DFT results

Task: estimate the DFT-LDA result for a neutral Sb vacancy (next to 3 Al and 1 In) in InAl2AsSb2 (space group P1) (24-atom cell).
Answer: calculated HOMO-LUMO gap 0.000 eV

Q: What does DFT-LDA give for a Co(Cu) center in Be2 Cu1 Ga1 Se4 (space group I4̄2m) (1 out of 4)?
A: The calculated HOMO-LUMO gap is 0.000 eV.

Task: estimate the HISS+SOC result for Ge3 Si1 Sn4 (space group Pm).
Answer: calculated HOMO-LUMO gap 0.150 eV

Task: estimate the OFR2 result for a Ge(Sb) center (site 2 of 2) in Al2 As3 Ga2 Sb1 (space group Cm) (1 out of 6).
Answer: calculated HOMO-LUMO gap 0.000 eV